Calculations on thio-LISICON Li4GeS4 with r²SCAN+rVV10 yield a formation enthalpy of -1.21 eV atom⁻¹.
With r2SCAN meta-GGA, we obtain for tetragonal barium peroxide [I4/mmm] a D_calc of 5.65 g/cm^3, a signed distance to the hull of all other phases (positive above) of -191 meV atom⁻¹ and an E_coh of 4.66 eV atom⁻¹. In experiments on it, the density is 5.43 g/cm³ (tetragonal).
With r2SCAN meta-GGA, we obtain for CrB-type YCo(010) surface a H2O adsorption energy ΔE_ads in the molecular state from r2SCAN of -0.82 eV.
Calculations on lutetium pyrogermanate (Lu2Ge2O7) [C2/m] with HSE06 hybrid DFT yield a theoretical minimum direct energy gap of 5.75 eV and a theoretical band gap in the presence of spin-orbit coupling of 5.74 eV.